| Formula | Symmetry | Theory | Remark | Length of lattice vector c [Å] |
|---|---|---|---|---|
| CdLi2SiS2Se2 | Fmm2 | r2SCAN | doubtful: two programs disagree under PBEsol | 11.19 |